Ga$_{4}$PAs$_{3}$ (Pm), neutral arsenic self-interstitial, vs. pure elements, 32 atoms/cell / PBEsol / formation energy E$_{f}$ 3.67 eV
Ti2W4CN5 (P3m1), neutral N vacancy (site 1 of 5), 48-atom cell, from the pure elements / r2SCAN / formation energy E$_{f}$ 0.13 eV
YIrBi (P31m), neutral bismuth vacancy, vs. pure elements, 27 atoms/cell / PET-MAD-S 1.6 (machine-learned potential) / formation energy E$_{f}$ 2.21 eV
Hg$_{2}$ZnSeTe$_{2}$ (P3m1), neutral selenium on the mercury site (next to 4 Te), vs. pure elements, 24 atoms/cell / HSE06 (remark: doubtful: it includes the strain energy of another functional's geometry) / formation energy E$_{f}$ 2.21 eV
Ti$_{3}$Fe$_{8}$Al (P3m1), neutral aluminum on the iron site (site 2 of 4), vs. pure elements, 36 atoms/cell / r2SCAN (remark: doubtful) / formation energy E$_{f}$ -0.22 eV
Ru3CoNi2Al6 (I4/mmm), neutral Al vacancy (14-fold site), 24-atom cell, from the pure elements / MACE-MPA-0 (machine-learned potential) / formation energy E$_{f}$ 3.27 eV
In$_{3}$GaTe$_{2}$Se$_{2}$ (P3m1), neutral selenium vacancy (site 1 of 4), vs. pure elements, 48 atoms/cell / rVV10 / formation energy E$_{f}$ 2.27 eV
MgPb2Sn2Se5 (Imm2), neutral Se vacancy (next to 4 Pb and 2 Sn), 30-atom cell, from the pure elements / r2SCAN+rVV10 / formation energy E$_{f}$ 2.32 eV